[r2SCAN meta-GGA] Nd2Ru3Pd in R-3m: density ρ = 10.33 g/cm³, energy relative to competing phases = 34 meV atom⁻¹, N(EF) = 0.49 per eV per atom
[r²SCAN+rVV10] hexagonal LuAl3C3 in P6_3/mmc: density ρ = 5.75 g/cm³, energy relative to competing phases = -87 meV atom⁻¹, cohesive energy Ec = 6.05 eV per atom
[r2SCAN meta-GGA] monoclinic KC4O3N2H4I in P2_1/c: density ρ = 2.24 g/cm³, energy relative to competing phases = 87 meV atom⁻¹, cohesive energy Ec = 4.73 eV per atom
[r²SCAN+U] monoclinic V3Si2O8 in Pc: density ρ = 4.25 g/cm³, energy relative to competing phases = 26 meV atom⁻¹
[r²SCAN+rVV10] hexagonal Ti3Cr2Ge3 in P6_3/mcm, spin-unpolarized: density ρ = 6.78 g/cm³, cohesive energy Ec = 4.76 eV per atom, N(EF) = 0.539 per eV per atom
[r2SCAN meta-GGA] rhombohedral NaNi6Ge4 in R-3m: density ρ = 7.94 g/cm³, energy relative to competing phases = 48 meV atom⁻¹, cohesive energy Ec = 4.26 eV per atom, N(EF) = 0.42 per eV per atom
[r²SCAN+rVV10] antiperovskite Sc3InC: density ρ = 4.67 g/cm³, energy relative to competing phases = -178 meV atom⁻¹, cohesive energy Ec = 5.43 eV per atom, N(EF) = 0.07 per eV per atom
[DFT (PBEsol)] orthorhombic TiGe in Pnma: density ρ = 6.41 g/cm³, energy relative to competing phases = 31 meV atom⁻¹, N(EF) = 0.23 per eV per atom [experiment: TiGe (orthorhombic, Pmm2): density 5.86 g/cm³]